Computed values

[PBEsol] monoclinic B3N2P (Cm, no. 8), -1.2% uniaxial strain along [010]: electron band mass = 0.48 m₀